When gaseous Mn(CF3)(CO)4 (name: tetracarbonyl(trifluoromethyl)manganese) is calculated with ωB97X-D3(BJ), the length of the shortest bond between central Mn and ligand C is 1.808 Å, the longest centre–ligand distance r$_{max}$(Mn–C) is 1.974 Å, the smallest ∠(C–Mn–C) is 88 degrees and the widest angle at manganese between two Mn–C bonds is 176 degrees.